DFT results

DFT-PBE run on GeNi2 [P6_3/mmc] finished: length of lattice vector a = 4.030 Å, length of lattice vector c = 5.100 Å, ρ_calc = 8.799 g/cm^3, mean nearest-neighbour (NN) spacing = 2.401 Å [experimental value: a = 3.95, c = 5.04 Å (NiAs type, composition may deviate from nominal)]
PET-OMat-S (machine-learned potential) run on B2 TiNi [Pm-3m] finished: Hill-averaged shear modulus GH = 32.61 GPa, E_Hill = 91.39 GPa, elastic stiffness c11 = 179.0 GPa, elastic stiffness c12 = 141.8 GPa, elastic stiffness c44 = 47.54 GPa, ν_VRH = 0.401 [experimental value: Young's modulus 83 GPa (austenite), C11 180 GPa (B2), C12 150 GPa (B2), C44 40 GPa (B2), Poisson's ratio 0.33 (austenite, typical value for wire); TiNi (phase not stated): shear modulus 27 GPa (parent (austenite) phase)]